DFT results

TlFeF4 (P4/mmm)
functional: r2SCAN meta-GGA
formation energy: -2.41 eV per atom

Ba3GeO (Imma)
functional: HSE06 hybrid DFT
formation energy: -1.38 eV per atom

Lu5YNiCu3 (P4mm)
functional: r2SCAN meta-GGA
formation energy: -0.23 eV per atom

ScPdZn (Cmcm)
functional: r2SCAN meta-GGA
formation energy: -0.74 eV per atom

GeAs2Te4 (R-3m)
functional: r2SCAN+rVV10
formation energy: 0.00 eV per atom

Rb3Pd2H5 (Immm)
functional: r2SCAN+rVV10
formation energy: -0.24 eV per atom

NaBP2O7 (P2_1/c)
functional: r2SCAN+rVV10
formation energy: -2.45 eV per atom

Y2CoRhB4 (Pmc2_1)
functional: r2SCAN meta-GGA
formation energy: -0.63 eV per atom

HfMnAs (Pnma)
functional: r2SCAN meta-GGA
formation energy: -0.76 eV per atom

caesium hexabromoniobate(V) (CsNbBr6) (F-43m)
functional: r2SCAN+rVV10
formation energy: -1.30 eV per atom

Li3MgPd2Ge2 (P-4m2)
functional: r2SCAN meta-GGA
formation energy: -0.54 eV per atom

K2Be2TeS4 (C2/m)
functional: r2SCAN+rVV10
formation energy: -1.02 eV per atom

PbBi2O4 (C2/c)
functional: DFT (PBE)
formation energy: -1.15 eV per atom

HfSiO (P4/nmm)
functional: r2SCAN meta-GGA
formation energy: -1.83 eV per atom

Y3MgN (Imma)
functional: r2SCAN+rVV10
formation energy: -0.86 eV per atom

C2H (P-3m1)
functional: r2SCAN meta-GGA
formation energy: -0.04 eV per atom

SrPt3P (I4mm)
functional: DFT (PBEsol)
formation energy: -0.82 eV per atom

Ba2CdZn (Fm-3m)
functional: r2SCAN+rVV10
formation energy: -0.24 eV per atom

ZrIrGe (Pnma)
functional: r2SCAN meta-GGA
formation energy: -0.97 eV per atom

Ba5Nb8O18 (P4/mmm)
functional: r2SCAN meta-GGA
formation energy: -2.96 eV per atom

BaPbAlTaO6 (F-43m)
functional: r2SCAN meta-GGA
formation energy: -2.86 eV per atom

HfSe3 (P21/m)
functional: r2SCAN+D4
formation energy: -1.17 eV per atom

CsLuF4 (Cmcm)
functional: r2SCAN meta-GGA
formation energy: -3.90 eV per atom

Tl2LuSbS4 (R-3m)
functional: r2SCAN meta-GGA
formation energy: -1.02 eV per atom

KZn(SO4)F (P4/n)
functional: r2SCAN meta-GGA
formation energy: -1.93 eV per atom

LuIn5P6S24 (P-4), no spin
functional: r2SCAN+rVV10
formation energy: -0.57 eV per atom

RbCdSb (P6_3/mmc)
functional: r2SCAN meta-GGA
formation energy: -0.52 eV per atom

SrZnPH (P4/nmm)
functional: HSE06 hybrid DFT
formation energy: -0.74 eV per atom

LuAgTe2 (P2/m)
functional: r2SCAN+rVV10
formation energy: -0.96 eV per atom

LiAl2H (P4/nmm)
functional: r2SCAN meta-GGA
formation energy: -0.10 eV per atom

LuAgBe3S5 (R3m)
functional: r2SCAN meta-GGA
formation energy: -1.26 eV per atom

Sc3SnN (Pm-3m)
functional: DFT (PBEsol)
formation energy: -1.30 eV per atom